Simulation summary

HSE06 run on zinc-blende gallium monoarsenide (F-43m), Ga-site Na (Na_Ga), in its lowest form at each charge finished: change in defect formation energy at -1.5% volumetric strain under hydrostatic deformation, charge state -2, Fermi level at the VBM = 99 meV, change in defect formation energy at +1.5% volumetric strain under hydrostatic deformation, charge state -2, Fermi level at the VBM = -101 meV, ΔEf at -2% biaxial strain in the (001) plane, lowest-energy defect orientation, q = -2, EF = E_VBM = -36 meV, ΔEf at +2% biaxial strain in the (001) plane, lowest-energy defect orientation, q = -2, EF = E_VBM = -453 meV, E_form(ε = -1%) − E_form(ε = 0), uniaxial σ ∥ [110], q = -2, EF = EV, lowest-energy orientation = -86 meV, E_form(ε = +1%) − E_form(ε = 0), uniaxial σ ∥ [110], q = -2, EF = EV, lowest-energy orientation = -110 meV
HSE06 run on 4H-carborundum (P6_3mc), Si-site B adjacent to Si-site Mg (B_Si–Mg_Si), in its lowest form at each charge (remark: the spin is unsure; not checked against measurements) finished: formation energy change ΔE_form of the defect in charge state 0 for a -1.5% hydrostatic change in cell volume = 14 meV, formation energy change ΔE_form of the defect in charge state 0 for a +1.5% hydrostatic change in cell volume = -20 meV, change in defect formation energy at -2% biaxial strain in the (001) plane for charge state 0 = 4 meV, change in defect formation energy at +2% biaxial strain in the (001) plane for charge state 0 = -105 meV, formation energy at -1% strain under [100] uniaxial stress relative to the unstrained crystal, charge state 0, energetically most favourable orientation = -17 meV, formation energy at +1% strain under [100] uniaxial stress relative to the unstrained crystal, charge state 0, energetically most favourable orientation = -34 meV
HSE06 run on wurtzite GaN (P63mc), Li on Ga's site next to interstitial Li, in its lowest form at each charge (remark: not checked against measurements) finished: change in defect formation energy at -1.5% volumetric strain under hydrostatic deformation, charge state -1, Fermi level at the VBM = 70 meV, change in defect formation energy at +1.5% volumetric strain under hydrostatic deformation, charge state -1, Fermi level at the VBM = -77 meV, change in defect formation energy at -2% biaxial strain in the (001) plane for charge state -1, with the Fermi level at the VBM = 123 meV, change in defect formation energy at +2% biaxial strain in the (001) plane for charge state -1, with the Fermi level at the VBM = -316 meV, E_form(ε = -1%) − E_form(ε = 0), uniaxial σ ∥ [100], q = -1, EF = EV, lowest-energy orientation = -33 meV, E_form(ε = +1%) − E_form(ε = 0), uniaxial σ ∥ [100], q = -1, EF = EV, lowest-energy orientation = -74 meV
HSE06 run on zinc-blende indium monophosphide (F-43m), In-site Mg adjacent to a missing P atom (Mg_In–v_P), in its lowest form at each charge finished: change in defect formation energy at -1.5% volumetric strain under hydrostatic deformation, charge state +2, Fermi level at the VBM = 141 meV, change in defect formation energy at +1.5% volumetric strain under hydrostatic deformation, charge state +2, Fermi level at the VBM = -146 meV, ΔEf at -2% biaxial strain in the (001) plane, lowest-energy defect orientation, q = +2, EF = E_VBM = 284 meV, ΔEf at +2% biaxial strain in the (001) plane, lowest-energy defect orientation, q = +2, EF = E_VBM = 39 meV, E_form(ε = -1%) − E_form(ε = 0), uniaxial σ ∥ [110], q = +2, EF = EV, lowest-energy orientation = 134 meV, E_form(ε = +1%) − E_form(ε = 0), uniaxial σ ∥ [110], q = +2, EF = EV, lowest-energy orientation = 8 meV
HSE06 run on wurtzite AlN (P63mc), Ge on Al's site next to Sc on Al's site, in its lowest form at each charge (remark: not checked against measurements) finished: change in defect formation energy at -1.5% volumetric strain under hydrostatic deformation, charge state -1, Fermi level at the VBM = 291 meV, change in defect formation energy at +1.5% volumetric strain under hydrostatic deformation, charge state -1, Fermi level at the VBM = -288 meV, change in defect formation energy at -2% biaxial strain in the (001) plane for charge state -1, with the Fermi level at the VBM = 640 meV, change in defect formation energy at +2% biaxial strain in the (001) plane for charge state -1, with the Fermi level at the VBM = -679 meV, E_form(ε = -1%) − E_form(ε = 0), uniaxial σ ∥ [100], q = -1, EF = EV, lowest-energy orientation = 110 meV, E_form(ε = +1%) − E_form(ε = 0), uniaxial σ ∥ [100], q = -1, EF = EV, lowest-energy orientation = -137 meV
HSE06 run on beta-gallium sesquioxide, Ga-site Al adjacent to Ga-site Mg (Al_Ga–Mg_Ga), in its lowest form at each charge (remark: the supercell may bias an open shell's anisotropy; not checked against measurements) finished: formation energy change ΔE_form of the defect in charge state 0 for a -1.5% hydrostatic change in cell volume = 6 meV, formation energy change ΔE_form of the defect in charge state 0 for a +1.5% hydrostatic change in cell volume = -11 meV, change in defect formation energy at -2% biaxial strain in the (001) plane for charge state 0 = 7 meV, change in defect formation energy at +2% biaxial strain in the (001) plane for charge state 0 = -29 meV, formation energy change ΔE_form of the defect in charge state 0 (uniaxial stress ∥ [100], -1% strain) = 0 meV, formation energy change ΔE_form of the defect in charge state 0 (uniaxial stress ∥ [100], +1% strain) = 0 meV
HSE06 run on monoclinic zirconium(IV) oxide (P2_1/c), Zr-site Ge adjacent to Zr-site Sr (Ge_Zr–Sr_Zr), in its lowest form at each charge (remark: the pair may not be bound; not checked against measurements) finished: change in defect formation energy at -1.5% volumetric strain under hydrostatic deformation, charge state -4, Fermi level at the VBM = 458 meV, change in defect formation energy at +1.5% volumetric strain under hydrostatic deformation, charge state -4, Fermi level at the VBM = -414 meV, change in defect formation energy at -2% biaxial strain in the (001) plane for charge state -4, with the Fermi level at the VBM = 1098 meV, change in defect formation energy at +2% biaxial strain in the (001) plane for charge state -4, with the Fermi level at the VBM = -1021 meV, change in defect formation energy at -1% strain under uniaxial stress along [100], charge state -4, Fermi level at the VBM = 261 meV, change in defect formation energy at +1% strain under uniaxial stress along [100], charge state -4, Fermi level at the VBM = -270 meV
HSE06 run on alpha-quartz SiO2 (P3221), C on Si's site next to interstitial Li, in its lowest form at each charge (remark: the supercell may bias an open shell's anisotropy; not checked against measurements) finished: formation energy change ΔE_form of the defect in charge state 0 for a -1.5% hydrostatic change in cell volume = 2 meV, formation energy change ΔE_form of the defect in charge state 0 for a +1.5% hydrostatic change in cell volume = -1 meV, change in defect formation energy at -2% biaxial strain in the (001) plane for charge state 0 = 51 meV, change in defect formation energy at +2% biaxial strain in the (001) plane for charge state 0 = -49 meV, formation energy at -1% strain under [100] uniaxial stress relative to the unstrained crystal, charge state 0, energetically most favourable orientation = -11 meV, formation energy at +1% strain under [100] uniaxial stress relative to the unstrained crystal, charge state 0, energetically most favourable orientation = -53 meV
HSE06 run on alpha-Al2O3 (R-3c), Ga on Al's site next to Zr on Al's site, in its lowest form at each charge (remark: not checked against measurements) finished: change in defect formation energy at -1.5% volumetric strain under hydrostatic deformation, charge state +1, Fermi level at the VBM = 327 meV, change in defect formation energy at +1.5% volumetric strain under hydrostatic deformation, charge state +1, Fermi level at the VBM = -316 meV, change in defect formation energy at -2% biaxial strain in the (001) plane for charge state +1, with the Fermi level at the VBM = 858 meV, change in defect formation energy at +2% biaxial strain in the (001) plane for charge state +1, with the Fermi level at the VBM = -586 meV, change in defect formation energy at -1% strain under uniaxial stress along [100], charge state +1, Fermi level at the VBM = 146 meV, change in defect formation energy at +1% strain under uniaxial stress along [100], charge state +1, Fermi level at the VBM = -107 meV
HSE06 run on B3 aluminium arsenide, Al-site Cu (Cu_Al), in its lowest form at each charge (remark: not checked against measurements) finished: change in defect formation energy at -1.5% volumetric strain under hydrostatic deformation, charge state -2, Fermi level at the VBM = -10 meV, change in defect formation energy at +1.5% volumetric strain under hydrostatic deformation, charge state -2, Fermi level at the VBM = 6 meV, ΔEf at -2% biaxial strain in the (001) plane, lowest-energy defect orientation, q = -2, EF = E_VBM = -172 meV, ΔEf at +2% biaxial strain in the (001) plane, lowest-energy defect orientation, q = -2, EF = E_VBM = -253 meV, E_form(ε = -1%) − E_form(ε = 0), uniaxial σ ∥ [110], q = -2, EF = EV, lowest-energy orientation = -128 meV, E_form(ε = +1%) − E_form(ε = 0), uniaxial σ ∥ [110], q = -2, EF = EV, lowest-energy orientation = -61 meV
HSE06 run on cubic Sc2O3 (Ia-3), Al on Sc's site next to N on O's site, in its lowest form at each charge (remark: the supercell may bias an open shell's anisotropy; not checked against measurements) finished: formation energy change ΔE_form of the defect in charge state 0 for a -1.5% hydrostatic change in cell volume = -103 meV, formation energy change ΔE_form of the defect in charge state 0 for a +1.5% hydrostatic change in cell volume = 96 meV, formation energy shift for q = 0 under -2% in-plane biaxial strain on (001), energetically preferred orientation = -234 meV, formation energy shift for q = 0 under +2% in-plane biaxial strain on (001), energetically preferred orientation = 93 meV, formation energy at -1% strain under [110] uniaxial stress relative to the unstrained crystal, charge state 0, energetically most favourable orientation = -42 meV, formation energy at +1% strain under [110] uniaxial stress relative to the unstrained crystal, charge state 0, energetically most favourable orientation = 3 meV
HSE06 run on rutile germanium(IV) oxide, Ge-site As adjacent to Ge-site As (As_Ge–As_Ge), in its lowest form at each charge (remark: not checked against measurements) finished: formation energy change ΔE_form of the defect in charge state 0 for a -1.5% hydrostatic change in cell volume = 209 meV, formation energy change ΔE_form of the defect in charge state 0 for a +1.5% hydrostatic change in cell volume = -204 meV, change in defect formation energy at -2% biaxial strain in the (001) plane for charge state 0 = 260 meV, change in defect formation energy at +2% biaxial strain in the (001) plane for charge state 0 = -220 meV, formation energy change ΔE_form of the defect in charge state 0 (uniaxial stress ∥ [100], -1% strain) = 31 meV, formation energy change ΔE_form of the defect in charge state 0 (uniaxial stress ∥ [100], +1% strain) = -35 meV
HSE06 run on rhombohedral lanthanum aluminium oxide, O-site N adjacent to Al-site Si (N_O–Si_Al), in its lowest form at each charge (remark: rough, as the host's stress is far from linear; the supercell may bias an open shell's anisotropy; not checked against measurements) finished: change in defect formation energy at -1.5% volumetric strain under hydrostatic deformation, charge state +1, Fermi level at the VBM = -45 meV, change in defect formation energy at +1.5% volumetric strain under hydrostatic deformation, charge state +1, Fermi level at the VBM = 43 meV, change in defect formation energy at +2% biaxial strain in the (001) plane for charge state +1, with the Fermi level at the VBM = 174 meV, E_form(ε = -1%) − E_form(ε = 0), uniaxial σ ∥ [100], q = +1, EF = EV, lowest-energy orientation = 32 meV, E_form(ε = +1%) − E_form(ε = 0), uniaxial σ ∥ [100], q = +1, EF = EV, lowest-energy orientation = 16 meV
HSE06 run on monoclinic HfO2 (P21/c), N on O's site next to Sc on Hf's site, in its lowest form at each charge (remark: the supercell may bias an open shell's anisotropy; not checked against measurements) finished: change in defect formation energy at -1.5% volumetric strain under hydrostatic deformation, charge state +1, Fermi level at the VBM = 35 meV, change in defect formation energy at +1.5% volumetric strain under hydrostatic deformation, charge state +1, Fermi level at the VBM = -32 meV, change in defect formation energy at -2% biaxial strain in the (001) plane for charge state +1, with the Fermi level at the VBM = -2 meV, change in defect formation energy at +2% biaxial strain in the (001) plane for charge state +1, with the Fermi level at the VBM = -95 meV, change in defect formation energy at -1% strain under uniaxial stress along [100], charge state +1, Fermi level at the VBM = 22 meV, change in defect formation energy at +1% strain under uniaxial stress along [100], charge state +1, Fermi level at the VBM = -22 meV
HSE06 run on ordered Hf0.5Zr0.5O2 (Pc), Zr-site La adjacent to O-site N (La_Zr–N_O), an ordered alloy, in its lowest form at each charge (remark: not checked against measurements) finished: formation energy change ΔE_form of the defect in charge state 0 for a -1.5% hydrostatic change in cell volume = 261 meV, formation energy change ΔE_form of the defect in charge state 0 for a +1.5% hydrostatic change in cell volume = -253 meV, change in defect formation energy at -2% biaxial strain in the (001) plane for charge state 0 = 384 meV, change in defect formation energy at +2% biaxial strain in the (001) plane for charge state 0 = -345 meV, formation energy change ΔE_form of the defect in charge state 0 (uniaxial stress ∥ [100], -1% strain) = 88 meV, formation energy change ΔE_form of the defect in charge state 0 (uniaxial stress ∥ [100], +1% strain) = -84 meV
HSE06 run on zinc-blende GaP (F-43m), Si on Ga's site next to Zn on Ga's site, in its lowest form at each charge (remark: not checked against measurements) finished: formation energy change ΔE_form of the defect in charge state 0 for a -1.5% hydrostatic change in cell volume = -39 meV, formation energy change ΔE_form of the defect in charge state 0 for a +1.5% hydrostatic change in cell volume = 37 meV, formation energy shift for q = 0 under -2% in-plane biaxial strain on (001), energetically preferred orientation = -67 meV, formation energy shift for q = 0 under +2% in-plane biaxial strain on (001), energetically preferred orientation = 45 meV, formation energy at -1% strain under [110] uniaxial stress relative to the unstrained crystal, charge state 0, energetically most favourable orientation = -16 meV, formation energy at +1% strain under [110] uniaxial stress relative to the unstrained crystal, charge state 0, energetically most favourable orientation = 11 meV
HSE06 run on diamond cubic elemental silicon (Fd-3m), Bi on a lattice site adjacent to N on a lattice site (Bi_Si–N_Si), in its lowest form at each charge finished: formation energy change ΔE_form of the defect in charge state 0 for a -1.5% hydrostatic change in cell volume = -86 meV, formation energy change ΔE_form of the defect in charge state 0 for a +1.5% hydrostatic change in cell volume = 79 meV, formation energy shift for q = 0 under -2% in-plane biaxial strain on (001), energetically preferred orientation = -181 meV, formation energy shift for q = 0 under +2% in-plane biaxial strain on (001), energetically preferred orientation = 103 meV, formation energy at -1% strain under [110] uniaxial stress relative to the unstrained crystal, charge state 0, energetically most favourable orientation = -110 meV, formation energy at +1% strain under [110] uniaxial stress relative to the unstrained crystal, charge state 0, energetically most favourable orientation = -48 meV
HSE06 run on zircon-type ZrSiO4, Si-site Al adjacent to O-site N (Al_Si–N_O), in its lowest form at each charge (remark: the supercell may bias an open shell's anisotropy; not checked against measurements) finished: change in defect formation energy at -1.5% volumetric strain under hydrostatic deformation, charge state +3, Fermi level at the VBM = 170 meV, change in defect formation energy at +1.5% volumetric strain under hydrostatic deformation, charge state +3, Fermi level at the VBM = -178 meV, change in defect formation energy at -2% biaxial strain in the (001) plane for charge state +3, with the Fermi level at the VBM = 355 meV, change in defect formation energy at +2% biaxial strain in the (001) plane for charge state +3, with the Fermi level at the VBM = -361 meV, E_form(ε = -1%) − E_form(ε = 0), uniaxial σ ∥ [100], q = +3, EF = EV, lowest-energy orientation = 64 meV, E_form(ε = +1%) − E_form(ε = 0), uniaxial σ ∥ [100], q = +3, EF = EV, lowest-energy orientation = -111 meV
HSE06 run on disilicon dinitride oxide (Cmc2_1), Si-site B adjacent to a missing O atom (B_Si–v_O), in its lowest form at each charge (remark: the supercell may bias an open shell's anisotropy; not checked against measurements) finished: formation energy change ΔE_form of the defect in charge state 0 for a -1.5% hydrostatic change in cell volume = -56 meV, formation energy change ΔE_form of the defect in charge state 0 for a +1.5% hydrostatic change in cell volume = 52 meV, change in defect formation energy at -2% biaxial strain in the (001) plane for charge state 0 = -78 meV, change in defect formation energy at +2% biaxial strain in the (001) plane for charge state 0 = -31 meV, formation energy change ΔE_form of the defect in charge state 0 (uniaxial stress ∥ [100], -1% strain) = 12 meV, formation energy change ΔE_form of the defect in charge state 0 (uniaxial stress ∥ [100], +1% strain) = -33 meV